Calculated properties

| Crystal | Symmetry | System | Functional | Remark | Result |
|---|---|---|---|---|---|
| spinel CdGa$_2$O$_4$ | - | ε$_{biax}$ = +0.5% in the (001) plane | GFN1-xTB (tight binding) | - | E$_{strained}$ − E$_{unstrained}$ 0.145 meV per atom; mean in-plane stress σ$_∥$ (positive = tensile) 0.363 GPa |
| InGa3Al2N6 | Cm | +2% biaxial strain in the (001) plane | PBEsol | - | E$_{strained}$ − E$_{unstrained}$ 10.84 meV per atom; mean in-plane stress σ$_∥$ (positive = tensile) 7.329 GPa |
| GeSiO$_4$ | Cmmm | +2.4% strain along the [100] axis, no transverse cell relaxation | PBEsol | - | E$_{strained}$ − E$_{unstrained}$ 8.038 meV per atom; σ$_{uniaxial}$ (tensile > 0) 12.01 GPa |
| GaAlAsSb | R3m | +4.5% [0001]/[1$\bar{1}$00] shear strain | PET-OMat-S+D3(BJ) (machine-learned potential) | - | E$_{strained}$ − E$_{unstrained}$ 4.371 meV per atom; tangential stress 1.206 GPa |
| Ta$_4$WC$_5$ | R$\bar{3}$m | ε$_{biax}$ = -1.5% in the (0001) plane | MACE-MPA-0 (machine-learned potential) | - | E$_{strained}$ − E$_{unstrained}$ 9.472 meV per atom; mean in-plane stress σ$_∥$ (positive = tensile) -9.334 GPa |
| Ba$_2$TiSnO$_6$ | P4/mmm | under biaxial strain of +1% in the (001) plane, other dimensions fixed | CHGNet 0.3.0+D3(BJ) (machine-learned potential) | - | E$_{strained}$ − E$_{unstrained}$ 3.009 meV per atom; mean in-plane stress σ$_∥$ (positive = tensile) 3.422 GPa |
| GaAlSb2 | P3m1 | +1% uniaxial strain along [1-100] | PET-OMat-S+D3(BJ) (machine-learned potential) | - | E$_{strained}$ − E$_{unstrained}$ 0.692 meV per atom; σ$_{uniaxial}$ (tensile > 0) 0.756 GPa |
| FeCo3Ni3Ge | P4mm | -3.6% uniaxial strain along [100], other dimensions held | PET-OMat-S (machine-learned potential) | - | E$_{strained}$ − E$_{unstrained}$ 9.768 meV per atom; σ$_{uniaxial}$ (tensile > 0) -7.611 GPa |
| chalcopyrite CdSiAs$_2$ | - | ε$_{biax}$ = +1.5% in the (001) plane | PBE | - | E$_{strained}$ − E$_{unstrained}$ 2.581 meV per atom; mean in-plane stress σ$_∥$ (positive = tensile) 1.128 GPa |
| SiO$_2$ | P6$_3$22 | ε$_{biax}$ = -1.2% in the (0001) plane | non-SCC DFTB (tight binding) | - | E$_{strained}$ − E$_{unstrained}$ 0.836 meV per atom; mean in-plane stress σ$_∥$ (positive = tensile) -0.766 GPa |
| Cd2SSe | P3m1 | +1.5% biaxial strain in the (11-20) plane | MACE-MPA-0 (machine-learned potential) | - | E$_{strained}$ − E$_{unstrained}$ 2.599 meV per atom; mean in-plane stress σ$_∥$ (positive = tensile) 0.995 GPa |
| AuNiPdSn | P3m1 | ε$_{biax}$ = +2.4% in the (11$\bar{2}$0) plane | PET-MAD-S 1.6 (machine-learned potential) | - | E$_{strained}$ − E$_{unstrained}$ 7.563 meV per atom; mean in-plane stress σ$_∥$ (positive = tensile) 2.568 GPa |
| cubic BaSnO$_3$ | - | -0.5% uniaxial strain parallel to [001] | PBE | - | E$_{strained}$ − E$_{unstrained}$ 0.289 meV per atom; σ$_{uniaxial}$ (tensile > 0) -1.105 GPa |
| hexagonal YAlO$_3$ | - | ε$_{biax}$ = +3% in the (11$\bar{2}$0) plane | PET-OMat-S (machine-learned potential) | - | E$_{strained}$ − E$_{unstrained}$ 17.60 meV per atom; mean in-plane stress σ$_∥$ (positive = tensile) 7.846 GPa |
| ZrGeSi4N8 | Pm | +3% uniaxial strain along [001] | PBE | - | E$_{strained}$ − E$_{unstrained}$ 6.159 meV per atom; σ$_{uniaxial}$ (tensile > 0) 5.683 GPa |
| Li$_2$PNbS$_6$ | R3 | +1% uniaxial strain parallel to [1$\bar{1}$00] | PBE+D3(BJ) | - | E$_{strained}$ − E$_{unstrained}$ 0.242 meV per atom; σ$_{uniaxial}$ (tensile > 0) 0.532 GPa |
| 4H-Ag | - | +0.75% uniaxial strain parallel to [1$\bar{1}$00] | EAM (force field) | - | E$_{strained}$ − E$_{unstrained}$ 0.245 meV per atom; σ$_{uniaxial}$ (tensile > 0) 0.614 GPa |
| SiGe | I-4m2 | +2% uniaxial strain along [110] | PBEsol | - | E$_{strained}$ − E$_{unstrained}$ 2.719 meV per atom; σ$_{uniaxial}$ (tensile > 0) 2.163 GPa |
| Cd$_2$HgF$_6$ | Immm | ε$_{biax}$ = +1% in the (100) plane | SevenNet-l3i5 (machine-learned potential) | - | E$_{strained}$ − E$_{unstrained}$ 0.870 meV per atom; mean in-plane stress σ$_∥$ (positive = tensile) 0.971 GPa |
| InAl$_3$N$_4$ | Cm | -0.5% uniaxial strain parallel to [001] | PET-OMAD-S (machine-learned potential) | - | E$_{strained}$ − E$_{unstrained}$ 0.215 meV per atom; σ$_{uniaxial}$ (tensile > 0) -1.198 GPa |
| CuP$_2$ | P2$_1$/c | ε$_{biax}$ = +1% in the (010) plane | SevenNet-l3i5+D3(BJ) (machine-learned potential) | - | E$_{strained}$ − E$_{unstrained}$ 1.151 meV per atom; mean in-plane stress σ$_∥$ (positive = tensile) 1.182 GPa |
| MgCo$_3$O$_4$ | P2/m | -3.6% strain along the [010] axis, no transverse cell relaxation | PET-OMat-S (machine-learned potential) | doubtful | E$_{strained}$ − E$_{unstrained}$ 11.41 meV per atom; σ$_{uniaxial}$ (tensile > 0) -10.77 GPa |
| SnGeO$_4$ | P2$_1$/c | ε$_{biax}$ = +0.75% in the (100) plane | PET-OMat-S (machine-learned potential) | - | E$_{strained}$ − E$_{unstrained}$ 1.146 meV per atom; mean in-plane stress σ$_∥$ (positive = tensile) 2.152 GPa |
| CdInAlO$_4$ | R3m | ε$_{biax}$ = +0.75% in the (0001) plane | PBEsol | - | E$_{strained}$ − E$_{unstrained}$ 0.825 meV per atom; mean in-plane stress σ$_∥$ (positive = tensile) 1.620 GPa |